Calculated properties

Task: estimate the vdW-DF result for In4Al3As2P5 (R3m, no. 160) (remark: doubtful: it includes the strain energy of another functional's geometry).
Answer: E_f -0.39 eV atom⁻¹

Task: estimate the LDA result for CuInSnTe3Se (P1, no. 1).
Answer: E_f -0.21 eV atom⁻¹

Q: What does LDA give for Sr2Sn (Fm-3m)?
A: The E_f is -0.64 eV atom⁻¹.

Q: What does LDA give for orthorhombic perovskite YInO3 (remark: doubtful: it includes the strain energy of another functional's geometry)?
A: The E_f is -2.83 eV atom⁻¹.

Q: What does PET-OMat-S (machine-learned potential) give for La2AsTe (P4/mmm, no. 123)?
A: The E_f is -1.58 eV atom⁻¹.

Q: What does r2SCAN give for Ba2Sc2P2C (I4/mmm, no. 139)?
A: The E_f is -1.16 eV atom⁻¹.

Q: What does PET-OMAD-S (machine-learned potential) give for KSiH3 (P21/m)?
A: The E_f is -0.16 eV atom⁻¹.

Task: estimate the PBEsol result for Zr2AlB6 (R-3m, no. 166).
Answer: E_f -0.69 eV atom⁻¹

Task: estimate the r2SCAN result for Ba2SrGa2O6 (C2/m, no. 12).
Answer: E_f -2.50 eV atom⁻¹

Q: What does r2SCAN+SOC give for ordered Zr0.5Ti0.5C (Pmmn, no. 59)?
A: The E_f is -0.98 eV atom⁻¹.

Q: What does PBEsol give for In5AlSb4As2 (P3m1, no. 156)?
A: The E_f is -0.08 eV atom⁻¹.

Task: estimate the r2SCAN+D4 result for Cd3ZnHgSe3Te2 (Cm) (remark: doubtful: it includes the strain energy of another functional's geometry).
Answer: E_f -0.57 eV atom⁻¹

Q: What does PBEsol give for Ga3AlN3As (Pm, no. 6)?
A: The E_f is -0.44 eV atom⁻¹.

Task: estimate the rVV10 result for Ca2Ga2S5 (P-3m1, no. 164).
Answer: E_f -1.44 eV atom⁻¹

Q: What does r2SCAN+rVV10 give for Ge2SSe2Te (P3m1, no. 156)?
A: The E_f is -0.11 eV atom⁻¹.

Q: What does vdW-DF-cx give for CaPdAl6 (P4/mmm)?
A: The E_f is -0.38 eV atom⁻¹.